Crystal, Symmetry, Case, Theory, Remark, Result
a-InGaZnO (In:Ga:Zn = 1:4:1), -, hydroxyl's O at interstitial H (charge -1; with two electrons trapped on metals), r²SCAN ΔSCF, a learned potential made the glass; some sites may ionize in a larger cell; some sites include a lasting rearrangement of the glass; most sites are probably less stable than at charge +1, 1σ scatter in ΔEB(O 1s) over 8 sites 0.51 eV
formation of Ir₄Si₅(s) + 6 SiF₄(g) + 11 H₂(g) + 11 CH₄(g) from 4 IrF₆(g) + 11 SiH₃CH₃(g), -, -, rev-vdW-DF2, "this method missed its lab check, putting depositions too far uphill", "reaction energy (electronic) -64.36 eV; ΔrG at 200 °C, pi = 1 bar for every gas -70.13 eV; ΔrG at 300 °C, pi = 1 bar for every gas -71.37 eV; ΔrG at 400 °C, pi = 1 bar for every gas -72.61 eV"
monoclinic HfO₂, P2₁/c, "B at an interstitial site (Bᵢ), total magnetic moment 1 μB for q = -2 and 0 μB for q = -3, metastable configuration at q = -3", HISS, one charge is never the lowest (negative U); such values missed their lab check, "energy released on relaxing charge state -2 from the equilibrium geometry of charge state -3 to its own 1.10 eV; Huang–Rhys S of the final charge state -2 after a vertical transition at the geometry of charge state -3 32; energy of the effective phonon mode at charge -2, 1D configuration coordinate for the -2/-3 transition 28 meV; energy released on relaxing charge state -3 from the equilibrium geometry of charge state -2 to its own 1.07 eV; Huang–Rhys S of the final charge state -3 after a vertical transition at the geometry of charge state -2 31; energy of the effective phonon mode at charge -3, 1D configuration coordinate for the -2/-3 transition 28 meV"
otherwise uncovered (001) face of silicon in its 2×1 reconstruction, -, "band of the Si-Si stretch of SiH2 bonded to two Si (mixed with the motion of the slab's own bonds; the higher in wavenumber of 2 such; one mode per cell) at the reacting site before the step SiH2* → Si* + H2(g) (bridging the two atoms of one dimer (Si and Si)), in-plane cell area of 2.4 nm²", PBEsol, -, ω_harm 502 cm⁻¹
face-centered cubic Rh, -, "O at an interstitial site (Oᵢ), in the lowest-energy configuration along its migration path", r²SCAN, the same calculation in PBEsol missed its lab check, "one third of the trace of the isotropic elastic dipole tensor, Tr(P)/3 (positive if the defect expands the lattice) 20.9 eV"
Mo–F bond scission of MoF* to Mo* + F* over the Si termination of Mo₅Si₃(110), -, -, RPBE//rev-vdW-DF2, this method puts whole depositions too far uphill, ΔEr (each adsorbed species calculated separately) 0.90 eV
"amorphous SiO₂ with a methylated surface, used as a model of SiOCH, having 2.8 Si-CH₃ and 1.4 OH per square nanometer", -, "reaction O-[C4H12NSi]* + Ru(dmpd)2 → O-Ru(dmpd)* + [C4H12NSi]dmpd (Ru(dmpd)2 = bis(2,4-dimethylpentadienyl)ruthenium) at a full inhibitor layer of bis(dimethylamino)dimethylsilane (bound by SiMe2(NMe2)2 + H* → SiC4H12N* + C2H7N; 0.7 per nm²), A = 1.45 nm² per cell", rev-vdW-DF2//r²SCAN+rVV10, "not checked against measurements; from a constrained structure, not a true saddle; one patch of a glass that a learned potential made; the slab may have a lower form", TS energy relative to separated reactants 4.12 eV; activation energy from the adsorbed state 4.78 eV
amorphous SiO₂ on an amorphous InGaZnO₄ substrate, -, In atom (bonded to 6 O at 2.11 to 2.26 Å; 2.5 Å from the defect's centre; 6.5 Å into the amorphous InGaZnO4 from the interface) at an O vacancy with added H (charge +3; 6.3 Å into the amorphous InGaZnO4 from the interface) in a stack, r²SCAN ΔSCF on HSE06 geometries, atoms' shifts narrowly missed their lab check; one small model of the interface; includes a wider rearrangement of the stack; atoms move off their sites; the passivant doesn't stay bonded at the defect, In 3d chemical shift from the average binding energy in the bulk-like region of the amorphous InGaZnO₄ in the absence of the defect 0.86 eV
W₈₀P₂₀ (amorphous), -, formed by rapid cooling of the melt, r²SCAN on PBEsol geometries, a learned potential made the glass, DOS(EF) 0.60 states/(eV atom)
amorphous InGaZnO₄ (a-InGaZnO₄), -, "O atom (bonded to 1 In and 2 Ga; 2.68 Å from the defect) at an O vacancy (charge +2; the missing O was bonded to 1 In, 1 Ga and 1 Zn; nearest metals Ga at 2.3 Å, In at 2.5 Å, Zn at 2.7 Å, Ga at 2.7 Å and Ga at 3.2 Å)", HSE06 on r²SCAN geometries, such values missed their lab check; a learned potential made the glass, ¹⁷O quadrupole coupling constant (C_Q) 6.47 MHz
gas-phase reaction Sn(NMe2)(OiPr)3 → Sn(OiPr)3 + NMe2, -, -, a collision-limit estimate on ωB97M-V//PBE0-D3(BJ), not checked against measurements, log₁₀ of the upper-bound high-pressure-limit rate coefficient in s⁻¹ at 200 °C -7.6; log₁₀ of the upper-bound high-pressure-limit rate coefficient in s⁻¹ at 300 °C -2.8; log₁₀ of the upper-bound high-pressure-limit rate coefficient in s⁻¹ at 400 °C 0.5
a-InGaZnO (In:Ga:Zn = 2:1:3), -, "In atom (bonded to 6 O at 2.08 to 2.32 Å), no defects, quench #2", r²SCAN, "such values missed their lab check, which had only other elements; a learned potential made the glass", ¹¹⁵In C_Q 195 MHz; asymmetry parameter of the nuclear quadrupole interaction 0.06
bare CoSi₂(111) slab whose topmost trilayer is Si–Co–Si, -, "Cl atom (bonded to Si and Co of the surface) of adsorbed atomic Cl, surface coverage 0.91 nm⁻²", RPBE ΔSCF on r²SCAN+rVV10 geometries, "its lab check passed, but had no case like this", Cl 2p3/2 core-level binding energy relative to EF (calibrated against one experimental peak) 198.82 eV
beta-WB, Cmcm, "geometry optimized at the r²SCAN level, axis convention c < a < b", LAK, -, areal ballistic conductance for transport normal to the (111) plane 1.04 ×10¹⁵ S/m²
non-crystalline In-Ga oxide of metal composition In:Ga = 1:5, -, "In atom (neighbours O at 2.11, 2.16, 2.18, 2.20, 2.33 and 2.40 Å; nearest metal Ga at 3.17 Å; 6.76 Å from the defect) at an O vacancy holding one H (charge 0; as H on metal; the missing O was bonded to 3 Ga; nearest metals Ga at 1.8 Å, Ga at 2.1 Å, Ga at 2.3 Å, Ga at 3.2 Å and Ga at 3.3 Å)", LAK on r²SCAN geometries, not checked against measurements; a learned potential made the glass; it may ionize in a larger cell; the isotropic part lacks core polarization; this form is never the stable one in HSE06, ¹¹⁵In isotropic hyperfine coupling constant 23.9 MHz; ¹¹⁵In HFCC (smallest-magnitude principal component) 23.6 MHz; middle eigenvalue of the In-115 hyperfine matrix (ordered by magnitude) 23.9 MHz; principal ¹¹⁵In hyperfine coupling constant of greatest magnitude 24.2 MHz
4H-SiC, -, "W at an interstitial site (Wᵢ), total magnetic moment 0 μB for q = +4 and 1 μB for q = +3", r²SCAN, an unsure charge correction; one charge would lose its carrier to a band; this method missed its lab check, (+3/+4) CTL above the VBM -0.23 eV; (+3/+4) CTL below the CBM 2.84 eV
Ir on Pt's site beside a vacancy of S in free-standing monolayer 1T-PtS2, -, -, HSE06, such values missed their lab check, (0/+1) CTL above the VBM 0.43 eV; (0/+1) CTL below the CBM 2.26 eV; (+1/0) transition level referenced to vacuum -6.59 eV; (-1/0) CTL above the VBM 1.55 eV; (-1/0) CTL below the CBM 1.14 eV; (0/-1) transition level referenced to vacuum -5.46 eV
Mo(110) (clean surface), -, "C atom (bonded to H, N and C, and to 2 Mo of the surface) of intact adsorbed pyridine, surface coverage 0.89 nm⁻²", PBEsol ΔSCF on r²SCAN+rVV10 geometries, "its lab check passed, but had no case like this", C 1s core-level binding energy relative to EF (calibrated against one experimental peak) 285.24 eV
*CCHCHCHC(C)CHC → *CCHC(C)CHCCHC + *H over Ru(101̄1), -, -, rev-vdW-DF2, not checked against measurements, ΔEr (each adsorbed species calculated separately) -0.43 eV
AlH₂ adsorbate on the aluminum-terminated (001) face of θ-CuAl₂, -, -, rev-vdW-DF2, -, "q_ads (Bader) -0.66 e; work-function difference between the surface with and without the adsorbate, one adsorbate per 1.46 nm² 0.08 eV; highest harmonic wavenumber of the adsorbate 1197 cm⁻¹"
Si–O bond cleavage in Si(OH)₃-OSiF₃ (a cluster model of SiO₂) by OH⁻ in aqueous solution, -, "associative attack at 1 molar etchant, with 3 more water molecules included explicitly", PBE0-D3(BJ)/SMD//B3LYP-D4, this method missed its lab check, "free energy of activation ΔG_act (25 °C, max. rise from reactants or any prior minimum) 56.3 kJ mol⁻¹; lg(k/s⁻¹) per bond from Eyring theory at 25 °C and c(etchant) = 1 mol/L 2.9"
Al₃Sc, -, "{100}-microfaceted close-packed step (A step) on the (111) surface, L12 structure, unreconstructed, one layer high, from the vicinal (112) surface with terraces 6.7 Å wide, second lowest-energy edge termination in PBEsol at midway chemical potentials, whose least coordinated atom is Al with 7 neighbours, with 0.33 fewer Sc atoms per period than the crystal and its terraces would have, mean over the Al atoms with 10 neighbours within 3.46 Å", PBEsol, -, "displacement u⊥ from the bulk lattice site (normal to the vicinal plane, positive outwards) 0.13 Å; mean bond-length relaxation (d − d_bulk)/d_bulk 0.5 %"
splitting of SiH₃SiH* into SiH₃* and SiH* on the C54-TiSi₂(111) surface with silicon as the outermost layer, -, -, rev-vdW-DF2, this method missed its lab check; the saddle has no imaginary mode on a rigid slab, "intrinsic activation energy of the surface step, from the adsorbed reactant 0.30 eV"
a free-standing (001) film of 3 cation layers cut from polar orthorhombic (Pca21) Hf0.5Zr0.5O2, -, "polar axis c, Hf and Zr in alternate planes, bare", one-shot HSE06 on r²SCAN+rVV10 orbitals and geometries, not checked against measurements; it may have no barrier to the lower form; only metastable; the k-mesh can miss a band edge, IE (positive polar face) 5.61 eV; ionization potential of the negatively polarized surface 7.99 eV; electron affinity E_vac − EC on the side with positive bound polarization charge 2.05 eV; electron affinity of the negative polar surface 4.43 eV; calculated electronic band gap (counting any surface states) 3.6 eV